DFT results

Calculations on an osmium interstitial defect in trigonal diniobium nitride in P3̄1m, trigonal with DFT-r2SCAN yield a partial charge on osmium from Bader analysis of -1.79 e, an Os site moment, m(Os) of 0 μ_B, a V_rel of 19.8 Å³ and a minimum Os-Nb distance of 2.29 Å.

Calculations on Os migration by the interstitial mechanism in Pd2Si in P-62m with DFT-r2SCAN yield a Q_Bader(Os), lowest-energy state of -1.12 e, a magnetic moment of Os in the lowest-energy state of 0 μ_B, a defect relaxation volume in the ground state of 18.2 Å³, a minimum Os-Si distance in the ground state of 2.36 Å and a minimum Os-Pd distance in the ground state of 2.90 Å.

Calculations on interstitial Os in Ta4N3 in I4/mmm (vacancy-ordered rock-salt structure) with DFT-r2SCAN yield a partial charge on osmium from Bader analysis of -1.51 e, an Os site moment, m(Os) of 0 μ_B, a V_rel of 18.7 Å³ and a minimum Os-Ta distance of 2.32 Å.